DFT results

Task: estimate the r2SCAN on HSE06 geometries result for the O(i)–Nb(Zr) center in monoclinic zirconium dioxide [P21/c, No. 14] (charge 0, spin 1/2, about C1 symmetry, nucleus: Zr with 7 O at 2.06 to 2.30 Å, 3.13 Å from the atom with the most spin) (remark: this charge is never the stable one; the isotropic part is numerically unsure by about 3 MHz; the isotropic part lacks core polarization; in a test radical the isotropic part was over 25% off the all-electron value).
Answer: a_iso(⁹¹Zr) 6.09 MHz

Q: What does DD-PBE0 on HSE06 geometries give for the W(Hf)–La(Zr) center in HZO [Pc, No. 7] (polar orthorhombic phase, Hf and Zr in alternate (001) planes, charge 0, spin 1/2, about C1 symmetry, nucleus: Zr with 7 O at 2.03 to 2.26 Å, 3.48 Å from the atom with the most spin) (remark: hardly checked against measurements for such a metal; the isotropic part is numerically unsure by about 3 MHz; the isotropic part lacks core polarization)?
A: The a_iso(⁹¹Zr) is -9.31 MHz.